transition-state theory on optB88-vdW//r²SCAN+rVV10 (no better than guessing on published processes) predicts that the initial uptake of AsH3 with no inhibitor on bare Si(100), with buckled dimers (p(2×2)) versus amorphous Si3N4 with 4.3 NH2 and 4.3 NH per nm² (precursor at 10 Pa) (remark: r2SCAN+rVV10 missed its lab check on sticking probabilities; first steps on ideal surfaces, not a film's selectivity; one patch of a glass that a learned potential made; the limits are for a further step that takes 1 s or no time; the slab has a lower form; this approach missed its lab check on selectivity) has a lower-bound log10 uptake selectivity (rate on bare Si over rate on Si3N4) at 400 °C of 7.9, a lower-bound log10 uptake selectivity (rate on bare Si over rate on Si3N4) at 500 °C of 5.3, a lower-bound log10 uptake selectivity (rate on bare Si over rate on Si3N4) at 600 °C of 3.2, a high end of the range of log10(rate of uptake on adsorbate-free Si / rate on Si3N4) at 400 °C of 14.8, a high end of the range of log10(rate of uptake on adsorbate-free Si / rate on Si3N4) at 500 °C of 15.6 and a high end of the range of log10(rate of uptake on adsorbate-free Si / rate on Si3N4) at 600 °C of 14.2.